First-principles data

| formula | case | functional | remark | result |
|---|---|---|---|---|
| free-standing α-PbO2-type (Pbcn) TiO2(001) slab with 6 cation layers | indexed on a 4.5 × 5.5 × 4.9 Å cell, 2×1 cell, with 3 H2O taken up on each face per 50 Å² cell | LDA on r²SCAN+rVV10 geometries | not checked against measurements; these methods wrongly put other TiO2 phases below rutile | relative energy (bulk P42/mnm rutile plus free H2O at 0 K taken as zero) -83.9 meV per cation; E_rel of the parent bulk (ref. bulk rutile, P42/mnm) -28.2 meV per cation |
| a free-standing (100) film of 6 cation layers cut from rutile (P42/mnm) GeO2 | 2×2 cell, with 5 H2O taken up on each face per 51 Å² cell | r²SCAN on r²SCAN+rVV10 geometries | not checked against measurements | relative energy (bulk P42/mnm rutile plus free H2O at 0 K taken as zero) -99.0 meV per cation |